1. hydroxylated α-Al₂O₃(0001) (15.3 bridging OH/nm²), ordered monolayer of the aminosilane C12H29NSi (O-H* + R-SiMe2(NMe2) → O-SiMe2R* + HNMe2, R = octyl), 2.56 × 10¹⁴ molecules/cm², 2 per cell: r2SCAN+rVV10 on rev-vdW-DF2 geometries (remark: this kind of calculation missed its lab check; such changes were mostly too negative) work function shift ΔΦ on coating (vacuum-level step, excluding band bending) 0.37 eV
2. the reaction CCHCCHO* → CCHCCO* + H* on Ru(10-15): RPBE//rev-vdW-DF2 (remark: not checked against measurements) energy of reaction with all species adsorbed separately 0.10 eV
3. reconstructed hydroxylated hexagonal La₂O₃(0001) (OH-terminated) with 2.5 OH/nm² replaced by F, reaction OH(surface) + HF(g) → F(surface) + H2O(g), lateral cell area of 1.20 nm²: r2SCAN+rVV10 (remark: not checked against measurements) ΔEr averaged over coverage from 0 to this value -0.92 eV, interval-averaged reaction energy (coverage from 0.8/nm² to the current coverage) -0.92 eV
4. corundum-type Ga₂O₃, As on the Ga site (AsGa), neutral defects, 1 × 10²⁰ cm⁻³, directionally averaged: r2SCAN + T-matrix and Boltzmann transport (remark: this method missed its lab check; may not be converged in the phonon mesh) lattice thermal conductivity (T = 300 K, boundary mean free path Λb = 20 nm) 5.48 W m-1 K-1, lattice thermal conductivity (T = 300 K, boundary mean free path Λb = 100 nm) 8.12 W m-1 K-1, lattice thermal conductivity (T = 300 K, boundary mean free path Λb = 1000 nm) 11.7 W m-1 K-1
5. Ge–Ge bond scission by OH⁻ in water for the germanium model cluster GeH(GeH₃)(OH)–GeH₃, 3 extra explicit H2O, [etchant] = 1 M, associative pathway: ωB97M-V/SMD//B3LYP-D4 (remark: this method missed its lab check; ωB97M-V's barriers for Ge and SiGe are far above those from measured etch rates) overall free-energy barrier ΔG‡ (25 °C, largest climb from the reactants or any earlier minimum) 78.8 kJ/mol, log10(k_Eyring/s⁻¹) per bond at 25 °C with 1 mol/L etchant -1.0, log k2 (Eyring, per bond, k2 in M⁻¹ s⁻¹, 25 °C, infinite dilution) -1.0
6. gaseous RuBr4, name: ruthenium tetrabromide: ωB97X-D3(BJ) zero-point vibrational energy 0.099 eV, lowest harmonic vibrational frequency 63 cm-1, harmonic wavenumber of the highest-frequency mode 341 cm-1
7. clean TiN(100), inhibitor layer of CF3COOH (bound by CF3COOH → C2O2F3* + ½ H2), lateral cell area: 1.78 nm²: RPBE//r2SCAN+rVV10 (remark: r2SCAN+rVV10 missed its lab check on layers' densities and losses) incremental reaction energy per molecule from 3.9 to 4.5 molecules per nm² -1.14 eV, incremental reaction energy per molecule from 4.5 to 5 molecules per nm² -0.81 eV, incremental reaction energy per molecule from 5 to 5.6 molecules per nm² 0.20 eV, incremental reaction energy per molecule from 5.6 to 6.2 molecules per nm² 4.54 eV
8. polar orthorhombic (Pca21) ZrO2 with Lu on 6.25% of the cation sites and compensating vacancies on 1.56% of the O sites, (001) film at 0% biaxial strain, one quasi-random Zr30Lu2O63 cell, single domain, axis 1 the long one and 3 along the polarization as counted from fluorite: DFT (LDA) (remark: not checked against measurements) elastic stiffness constant C44 81 GPa, elastic stiffness constant C55 83 GPa, elastic stiffness constant C66 116 GPa
9. tetragonal HfAu (space group P4/nmm), relaxed using the r2SCAN functional: HSE06 + Boltzmann transport with a constant mean free path (remark: not checked against measurements) transverse orbital magnetoresistance Δρ/ρ at Bλ = 100 T nm (averaged over three axes) 0.40 %, transverse orbital magnetoresistance Δρ/ρ at Bλ = 1000 T nm (averaged over three axes) 16 %, longitudinal orbital MR (three-axis average, field × mean free path = 100 T nm) 0.23 %, longitudinal orbital MR (three-axis average, field × mean free path = 1000 T nm) 5.8 %
10. Si₂Cl₆ adsorbed on bare α-quartz SiO₂(0001) with siloxane-bridge termination, molecularly adsorbed at 0.70 per nm²: RPBE-D3//r2SCAN+rVV10 (remark: not checked against measurements) ΔE_ads (negative means binding) -0.44 eV
11. a-InGaZnO (In:Ga:Zn = 4:1:1), O atom (bonded to 3 In; 2.76 Å from the defect) at an O vacancy holding two H (charge +2; as one H on metal and a hydroxyl; the missing O was bonded to 4 In; nearest metals In at 2.1 Å, In at 2.2 Å, In at 2.3 Å, In at 2.7 Å and In at 3.6 Å): DFT (r2SCAN) (remark: not checked against measurements; a learned potential made the glass; includes a lasting rearrangement of the glass; without the cell's charged background, about 0.2 eV higher per unit of positive charge; with the core hole its sign may differ) O 1s BE shift (initial state only) vs. mean O BE of the defect-free film -0.35 eV, initial-state O 1s core-level binding energy shift relative to the same atom in the defect-free structure 0.06 eV
12. Pt_5 on clean MgO(100), lowest-energy structure found, unreacted with the surface: DFT-PBEsol (remark: the same calculation in r2SCAN+rVV10 missed its lab check) −E_form per atom of the adsorbed cluster, relative to isolated adatoms (positive = stable) 1.51 eV, energy cost of splitting off one atom as an isolated adatom 2.36 eV, per-atom energy with the bulk metal as zero 2.02 eV, energy required to break up into separate 3- and 2-atom clusters on the surface 3.50 eV
13. bulk Ge (Fd-3m) containing Sn_Ge defects at a site fraction of 0.463% (2.0×10²⁰ cm⁻³), neutral dopants in a periodic supercell, undoped r2SCAN lattice parameters, without SOC, CBM taken at L: DFT (r2SCAN) (remark: not checked against measurements) v_doped/v_undoped (conduction band velocity, supercell folding corrected, at the filling level for one electron per dopant) 1, unfolded CB spectral weight at EF assuming 1 e⁻ per dopant 99 %, Sn character of the CB (at EF for 1 e⁻ per dopant) 0.3 %, fraction of the conduction band on the replaced host atom prior to doping, at the filling level for one electron per dopant 0.5 %
14. Mo(110) surface with a 1/2 ML (2×1) oxygen overlayer in threefold sites, N atom (bonded to 5 Mo of the surface) of reacted NF3 (split into N (on Mo) and 3 × F (on Mo)), 0.89 nm⁻² coverage: PBEsol ΔSCF on r2SCAN+rVV10 geometries (remark: not checked against measurements; other products may be lower) work-function-corrected N 1s binding energy shift vs. N with 3 bonded F neighbours in NF₃ vapour (Φ of the adsorbate-free surface added) -11.33 eV
15. gaseous Sr(allyl), name: (allyl)strontium: ωB97M-V//ωB97X-D3(BJ) (remark: not checked against measurements) ionisation energy (vertical) 4.92 eV, adiabatic ionization energy 4.87 eV, electron affinity at the fixed neutral geometry 0.75 eV, adiabatic electron affinity (AEA) 0.85 eV, negative-ion vertical detachment energy 0.87 eV
16. gas-phase dissociative ionization e⁻ + HfCp(OMe)2 → HfCp(OMe)⁺ + OCH3 + 2 e⁻: PBE0-D3(BJ)//ωB97X-D3(BJ) (remark: not checked against measurements) 0 K thermochemical limit for the reaction 10.71 eV
17. dissociative attachment process e + Al(CF₃)Cl → Cl + Al(CF₃)⁻ in the gas phase: ωB97M-V//ωB97X-D3(BJ) (remark: not checked against measurements) 0 K thermochemical limit for the reaction 2.76 eV
18. Ge-I, vacancy–F defect pair (V_Ge–Fᵢ), at the measured lattice, charge -2, spin 1/2, about C1 symmetry, nucleus: Ge with 4 Ge at 2.46 to 2.49 Å, 4.26 Å from the atom with the most spin: r2SCAN on HSE06 geometries (remark: probably depends on the cell's size; sensitive to the k-mesh; the isotropic part lacks core polarization) isotropic component of the germanium-73 hyperfine tensor -11.8 MHz, anisotropic ⁷³Ge hyperfine coupling constant b (A∥ = a + 2b) -1.98 MHz
19. gas-phase dissociation AlH2(OiPr)⁺ → AlH(OiPr)⁺ + H: ωB97M-V//ωB97X-D3(BJ) (remark: not checked against measurements) ΔE_diss(0 K) 0.76 eV
20. monoclinic InGaZnO₄ (space group P2/m), Cr on the Ga site (CrGa), Ga and Zn ordered in rows, charge +1, spin 1, about Cs symmetry, nucleus: In with 6 O at 2.14 to 2.23 Å, 3.61 Å from the atom with the most spin, mean of 2 alike: hybrid DFT (HSE06) (remark: the sign means little, as η is near 1) indium-115 quadrupole coupling constant eQV_zz/h 151 MHz, EFG asymmetry parameter η 0.97
21. O interstitial in 4:2:3 (In:Ga:Zn) amorphous In-Ga-Zn oxide, at a site where it rests at charge 0 as a peroxide ion, with O bonded to Ga at 1.89 Å, Zn at 2.09 Å, and O bonded to Ga at 2.05 Å, Zn at 2.25 Å, In at 2.40 Å: HSE06 (relaxed in HSE06) (remark: a learned potential made the glass; not checked against measurements, and a related check on crystals missed; one site in one model) defect correlation energy U_eff -1.39 eV
22. gaseous ZrCl4(PH3), name: tetrachloro(phosphine)zirconium: ωB97X-D3(BJ) largest ∠Cl–Zr–P 179 °
23. SiCl₂ on (131)-oriented C54 TiSi₂ with a mixed Si/Ti terminating layer (crystal axes chosen so that a < b < c): r2SCAN+rVV10//rev-vdW-DF2 (remark: the same calculation in rev-vdW-DF2 missed its lab check on binding energies; some starts fell apart, so it may be short-lived) harmonic free energy of adsorption at 10 Pa and 200 °C -2.52 eV, harmonic free energy of adsorption at 10 Pa and 300 °C -2.26 eV, harmonic free energy of adsorption at 10 Pa and 400 °C -2.00 eV
24. gas-phase dissociation NMe3 → NMe2 + CH3, parent molecule: trimethylamine: PBE0-D3(BJ)//ωB97X-D3(BJ) (remark: not checked against measurements) BDE at 0 K 3.16 eV
25. the reaction Cu(acac)* + O* → Cu(CH3C(O)CHC(CH2)O)* + OH* on Cu(111), acac: acetylacetonate: rev-vdW-DF2 dTS(C-H), breaking bond 1.42 angstrom, H-O separation at the saddle point for the nascent bond 1.19 angstrom, modulus of the imaginary harmonic frequency of the transition structure on a rigid slab 1060 cm-1, net Bader charge on the adsorbate in the activated complex -1.10 e, ΔE_ZPE‡ for the forward reaction -0.16 eV
26. amorphous In-Zn oxide (In:Zn = 1:5), In atom (neighbours O at 2.11, 2.12 and 2.18 Å; nearest metal Zn at 2.85 Å; 1.72 Å from the defect) with the most spin in its sphere at an O vacancy holding one H (charge 0; as H on metal; the missing O was bonded to 1 In and 2 Zn; nearest metals In at 1.7 Å, Zn at 2.2 Å, Zn at 2.5 Å, Zn at 2.6 Å and Zn at 3.1 Å): DFT (r2SCAN) (remark: a learned potential made the glass; this form is never the stable one in HSE06) local s spin magnetization inside the PAW sphere 0.132 electrons, p-electron spin moment of the atom within its PAW sphere 0.100 electrons, d-orbital spin population in the atom's PAW sphere -0.001 electrons
27. (Gd, Nb)-codoped t-HfO₂ (P42/nmc) with dopants on 12.5% and 12.5% of cation sites, respectively, stress-free, Hf₂₄Gd₄Nb₄O₆₄ SQS supercell, one configuration: HSE06 on r2SCAN+rVV10 geometries (remark: not checked against measurements; 4f levels left out) energy of the highest filled state with respect to the polar Pca2_1 phase's, with the anions as the alignment reference -0.07 eV, ΔEC relative to the polar Pca21 phase (aligned at the anions) 0.16 eV
28. scission of surface-bound CHNH into surface-bound CH and NH on the Al/Rh termination of RhAl(110): RPBE//rev-vdW-DF2 reaction barrier measured from the adsorbed reactant 1.51 eV
29. aqueous conversion of [CoCl3(OH)(H2O)2]⁻ (octahedral, singlet) to [CoCl3(OH)(H2O)]⁻ (trigonal bipyramidal, quintet), atom balance closed with H2O(liq): r2SCAN-D4/SMD//B3LYP-D4 with no outer waters (remark: not checked against measurements; a closed shell was kept, though an open one is lower) standard Gibbs energy difference (products − reactants) at 25 °C -35.1 kJ/mol
30. Si₀.₅Ge₀.₅(100) (2×1) reconstruction with one H on each atom of the dimers, etch step (*Ge)(*GeH)(*Si)SiH + H2O2(g) → (*Ge)(*Si)SiH(OH) + *GeH(OH) (H2O2 breaking the Si-Ge dimer bond), one Si at the site coordinated before the step to H at 1.49 Å, Si at 2.36 Å and Ge at 2.40 and 2.45 Å, 1.22 nm² simulation cell: r2SCAN+rVV10 (remark: not checked against measurements; one random arrangement of the alloy) E_ads before reaction (negative = bound) -0.27 eV, ΔE from the separated reactants to the product -4.71 eV
31. process TiClBr(g) + e⁻ → TiBr(g) + Cl⁺(g) + 2e⁻: ωB97M-V//ωB97X-D3(BJ) (remark: not checked against measurements) 0 K thermochemical limit for the reaction 18.00 eV
32. fluorinated rutile GeO2(110), with 5.6 terminal F and 5.6 bridging F per nm², etch step *GeF2 + HF(g) → *GeF2-F + H (on 1 O) (HF splitting its H-F bond), at a site with one Ge that starts bonded to O at 1.84, O at 1.84, O at 1.86, O at 1.86, F at 1.92 and F at 1.92 Å, 1.07 nm² cell: r2SCAN+rVV10 (remark: other bonds change too; sensitive to the slab's thickness) computed band gap of the thin slab at the transition state, including surface states 2.80 eV